First-principles data

[optB88-vdW//rev-vdW-DF2] the reaction Al(N(CH3)2)(Cp)* → Al(Cp)* + N(CH3)2* on Al/Rh-terminated RhAl(110) (remark: the same calculation in rev-vdW-DF2 missed its lab check): activation barrier from the adsorbed reactant = 0.63 eV
[RPBE//rev-vdW-DF2] H-transfer step from adsorbed Mo(CH2CHCHCH2)2 to the Mo(110) surface, Mo(CH2CHCHCH2)2* → Mo(CH2CHCHCH2)(CH2CHCHCH)* + H* (remark: the barrier may be far too high, as the path may not begin at the reactant's lowest pose): activation barrier from the adsorbed reactant = 0.84 eV
[r²SCAN+rVV10//rev-vdW-DF2] N-transfer step from adsorbed NBN to the Rh(111) surface, NBN* → BN* + N* (remark: the same calculation in rev-vdW-DF2 missed its lab check; the slab's lower magnetic state isn't used): activation barrier from the adsorbed reactant = 1.11 eV
[optB88-vdW//rev-vdW-DF2] the reaction CCCCC* → CCCC* + C* on Si-terminated Mo3Si(110) (remark: the same calculation in rev-vdW-DF2 missed its lab check; the barrier may be far too high, as the path may not begin at the reactant's lowest pose): activation barrier from the adsorbed reactant = 1.45 eV
[r²SCAN+rVV10//rev-vdW-DF2] the reaction cyclo[C(CH)CHCHCHCH]* → cyclo[C(C)CHCHCHCH]* + H* on Ru(0001) (remark: the same calculation in rev-vdW-DF2 missed its lab check): activation barrier from the adsorbed reactant = 0.36 eV
[r²SCAN+rVV10//rev-vdW-DF2] dissociation of adsorbed CH2CN into CHCN* and H* on Al-terminated RuAl(100) (remark: the same calculation in rev-vdW-DF2 missed its lab check): activation barrier from the adsorbed reactant = 1.51 eV
[r²SCAN+rVV10//rev-vdW-DF2] the reaction Ta(HBr)(NH)Br2* → Ta(NH)Br2* + HBr* on N-terminated ε-TaN(10-11) (remark: the same calculation in rev-vdW-DF2 missed its lab check): activation barrier from the adsorbed reactant = 0.46 eV
[r²SCAN+rVV10//rev-vdW-DF2] the reaction Mo(NH)Cl4* → MoCl4* + NH* on Mo/N-terminated β-Mo2N(001) (remark: the same calculation in rev-vdW-DF2 missed its lab check): activation barrier from the adsorbed reactant = 1.09 eV
[RPBE//rev-vdW-DF2] H-transfer step from adsorbed CHNH2 to the W(110) surface, CHNH2* → CHNH* + H*: activation barrier from the adsorbed reactant = 0.84 eV
[RPBE//rev-vdW-DF2] the reaction AlH3(N(CH3)3)* → AlH2(N(CH3)3)* + H* on Al/Co-terminated CoAl(110) (remark: it probably has a faster way to split): activation barrier from the adsorbed reactant = 0.04 eV, energy of the transition state relative to the gas-phase reactant = -2.44 eV
[rev-vdW-DF2] reaction C2H4* → 2 CH2* on Si/Ti-terminated C54-TiSi2(131) (axes a < b < c) (remark: this method missed its lab check): activation barrier from the adsorbed reactant = 1.36 eV, energy of the transition state relative to the gas-phase reactant = 0.01 eV
[optB88-vdW//rev-vdW-DF2] N-transfer step from adsorbed CCN to the Ir(211) surface, CCN* → C2* + N* (remark: the same calculation in rev-vdW-DF2 missed its lab check): activation barrier from the adsorbed reactant = 1.58 eV
[RPBE//rev-vdW-DF2] Cl transfer from adsorbed MoOCl4 to the Mo/Si-terminated tetragonal MoSi2(110) surface to give MoOCl3* and Cl* (remark: it probably has a faster way to split): activation barrier from the adsorbed reactant = 0.29 eV, energy of the transition state relative to the gas-phase reactant = -2.75 eV
[RPBE//rev-vdW-DF2] reaction Co(iPr-dad)2* → Co(CH3CH(CH3)NCHCNCH(CH3)CH3)(iPr-dad)* + H* on Si-terminated CoSi2(111), iPr-dad: 1,4-diisopropyl-1,4-diazabutadiene (remark: the reactant is unbound in this method, so this means little): activation barrier from the adsorbed reactant = 0.95 eV
[RPBE//rev-vdW-DF2] H-transfer step from adsorbed CH3CH2CH2 to the Co(0001) surface, CH3CH2CH2* → CH3CH2CH* + H*: activation barrier from the adsorbed reactant = 0.47 eV
[optB88-vdW//rev-vdW-DF2] H-transfer step from adsorbed C2H2 to the Pt(111) surface, C2H2* → CHC* + H* (remark: the same calculation in rev-vdW-DF2 missed its lab check): activation barrier from the adsorbed reactant = 1.39 eV, energy of the transition state relative to the gas-phase reactant = -1.15 eV